Computed values

With PBEsol, we obtain for RuO₂ (space group C2/m) (ε_biax = +1% in the (001) plane) a mean density of states in a window of roughly ±0.2 eV centred on E_F of 0.545 states/eV per atom, an E(ε) − E(0) of 1.466 meV/atom and an average in-plane stress (tensile positive) of 2.266 GPa.